{"compound": "amorphous InGaZnO4 quenched at 3 K/ps", "system": "O atom (neighbours In at 2.18 Å (which has 5 O), In at 2.23 Å (4 O), In at 2.23 Å (5 O), In at 2.25 Å (6 O); 2.77 Å from the defect) at an O vacancy holding one H (charge 0; as H on metal; the missing O was bonded to 2 In and 1 Zn; nearest metals In at 1.9 Å, In at 2.1 Å, Zn at 2.1 Å, Ga at 3.3 Å and Zn at 3.4 Å)", "method": "r2SCAN", "remark": "not checked against measurements; a learned potential made the glass; it may ionize in a larger cell; this form is never the stable one in HSE06", "contact hyperfine parameter for O-17 [MHz]": -140, "principal value of A(¹⁷O) with the smallest magnitude [MHz]": -126, "intermediate-magnitude principal value of the ¹⁷O hyperfine tensor [MHz]": -127, "largest-magnitude principal value of the ¹⁷O hyperfine tensor [MHz]": -166}